Calculated properties

Mo(PhEt) adsorbed on Mo(110) precovered with 8.0 O per nm² (1.12 nm² cell, PhEt: ethylbenzene) was studied in r2SCAN+rVV10//rev-vdW-DF2 (remark: the same calculation in rev-vdW-DF2 missed its lab check on clean surfaces; it binds differently on the clean surface), where its change in adsorbate binding energy from the clean surface (positive = weakened, negative = strengthened) equals 1.05 eV.